Simulation summary

| crystal | symmetry | system | theory | result |
|---|---|---|---|---|
| (100)-oriented SnBi surface | I-4m2 | - | r2SCAN meta-GGA | ΔE_CO* (r2SCAN) -0.04 eV |
| Sr2Al2O5 | Ima2 | (010) surface | r2SCAN+rVV10 | E_surf 1.61 J m-2 |